Calculated properties

When the reaction O-H* + MoCl5 → O-MoCl4* + HCl on amorphous HfO2 with 6.7 OH/nm² (cell footprint 1.19 nm²) is calculated with rev-vdW-DF2//r2SCAN+rVV10 (remark: not checked against measurements; one patch of a glass that a learned potential made; other bonds change too), the reaction energy (from the separated reactants to the adsorbed products) is -1.87 eV, the reaction energy (from the separated reactants to the separated products) is -1.34 eV and the desorption energy of the gaseous product is 0.53 eV. When the conversion of hexafluoroacetylacetonate and H2O to hexafluoroacetylacetone (enol) and OH on rhodium (111) (all species adsorbed) (Hhfac: hexafluoroacetylacetone (enol), hfac: hexafluoroacetylacetonate) is calculated with RPBE//rev-vdW-DF2 (remark: not checked against measurements), the reaction energy (each species adsorbed separately) is 0.25 eV. We ran optB88-vdW//rev-vdW-DF2 on Ti(NH)Cl2* → TiCl2* + NH* on N/Ti-terminated TiN(100) (remark: this method puts whole depositions too far uphill) and found that its reaction energy (each species adsorbed separately) is 1.83 eV. When the reaction B-O + HF → B-F + H-O of one molecule with one B-O bond in borosilicate glass with an atomic ratio B:Si = 4:15 (modeled as Si30B8O72) (for one 1.36 Å bond taken as typical, with O (linking 1 B and 1 Si at 145°) displaced from the attacked B (3-fold coordinated by O)) is calculated with r2SCAN+rVV10 (remark: this method missed its lab check on reaction energies; the glass is a bond-switching model; the attacked bond doesn't fully break), the reaction energy (from the free gas and the empty glass, negative if favourable) is -0.19 eV. We ran rev-vdW-DF2//r2SCAN+rVV10 on the reaction O-H* + SiMe2(nOct)(NMe2) → O-SiMe2(nOct)* + HNMe2 (SiMe2(nOct)(NMe2) = (dimethylamino)dimethyl(octyl)silane) on amorphous Al2O3 with 7.2 OH/nm² (cell footprint 2.22 nm²) (remark: not checked against measurements; one patch of a glass that a learned potential made; the slab has a lower form) and found that its reaction energy (from the separated reactants to the adsorbed products) is -1.42 eV, its reaction energy (from the separated reactants to the separated products) is -0.96 eV, its reaction energy (from the separated reactants to the separated products, with the surface annealed) is -1.16 eV and its desorption energy of the gaseous product is 0.46 eV. When the reaction Mo((CH3)3CN)2(N(CH3)2)2(NH)* + H* → Mo((CH3)3CN)2(N(CH3)2)(NH)* + HN(CH3)2* on Mo/N-terminated β-Mo2N(001) is calculated with rev-vdW-DF2 (remark: this method puts whole depositions too far uphill; the program warned about an electronic state), the reaction energy (each species adsorbed separately) is -1.53 eV. When the reaction Co(tmeda)Cl2* + Al(N(CH3)2)2* → Co(tmeda)Cl* + Al(N(CH3)2)2Cl* on Al/Co-terminated CoAl(110) (tmeda: tetramethylethylenediamine) is calculated with RPBE//rev-vdW-DF2 (remark: this method puts whole depositions too far uphill; may include the slab's own magnetism), the reaction energy (each species adsorbed separately) is -0.94 eV. We ran rev-vdW-DF2 on the reaction SiCl(CH3)2* → Si(CH3)2* + Cl* on Ir(111) (remark: not checked against measurements) and found that its reaction energy (each species adsorbed separately) is -0.14 eV. When the reaction Ru(dmbd)(CO)3* → Ru(CO)3* + dmbd* on Ru(10-15) (dmbd: 2,3-dimethylbutadiene) is calculated with rev-vdW-DF2 (remark: this method puts whole depositions too far uphill), the reaction energy (each species adsorbed separately) is -1.68 eV. We ran RPBE//r2SCAN+rVV10 on the etch step *MoBr + *Br → MoBr2(g) (the Mo is an adatom, and takes Br from the terrace) on Mo(110) with 3.6 Br per nm² on its terrace (1.12 nm² cell) (remark: not checked against measurements) and found that its reaction energy (to the adsorbed products, before desorption) is -0.22 eV. When the reaction Co(iPr-amd)2* + H* → Co(iPr-amd)* + HiPr-amd* on Co/Si-terminated CoSi(100) (HiPr-amd: N,N'-diisopropylacetamidine, iPr-amd: N,N'-diisopropylacetamidinate) is calculated with RPBE//rev-vdW-DF2 (remark: this method puts whole depositions too far uphill; close to its periodic image, so may depend on the cell's size), the reaction energy (each species adsorbed separately) is -0.90 eV. When the reaction Zr(N(CH3)2)4* → Zr(N(CH3)2)3* + N(CH3)2* on Si-terminated ZrSi2(021) (axes c < a < b) is calculated with RPBE//rev-vdW-DF2 (remark: this method puts whole depositions too far uphill), the reaction energy (each species adsorbed separately) is -0.95 eV. When the reaction [CHO2]* + MoO2Cl2 → Cl* + [CHO2]MoO2Cl at a full inhibitor layer of HCOOH (bound by HCOOH + NH2* → CHO2* + NH3; 4.3 per nm²), less one molecule per cell, on a-Si3N4 slab terminated by NH2 (4.3 nm⁻²) and NH (4.3 nm⁻²) (cell footprint 1.16 nm²) is calculated with optB88-vdW//r2SCAN+rVV10 (remark: not checked against measurements; its edge-sharing tetrahedra may be unusually reactive; one patch of a glass that a learned potential made; the slab has a lower form), the reaction energy (from the separated reactants to the adsorbed products) is -0.17 eV. We ran RPBE//rev-vdW-DF2 on the elementary step C2H4* + * → CH2CH* + H* on Co(0001) (remark: not checked against measurements) and found that its reaction energy (each species adsorbed separately) is 0.15 eV. We ran RPBE//rev-vdW-DF2 on the reaction AlH(N(CH3)2)* → AlH* + N(CH3)2* on Al-terminated θ-CuAl2(001) (remark: this method puts whole depositions too far uphill) and found that its reaction energy (each species adsorbed separately) is 0.39 eV. We ran r2SCAN+rVV10 on the reaction O-SiMe2(NMe2)* + O → O-SiMe(NMe2)(CH2)* + OH (hydrogen abstraction by a radical; following O-H* + SiMe2(NMe2)2 → O-SiMe2(NMe2)* + HNMe2; the grafted Si is bonded to one O of the surface) on α-cristobalite SiO2(101) with 4.9 single Si-OH groups per nm² (cell cross-section 1.63 nm² parallel to the surface) (remark: not checked against measurements) and found that its reaction energy (from the separated reactants to the separated products) is 0.07 eV and its reaction energy (from the separated reactants to the separated products, at the best site found) is -0.19 eV.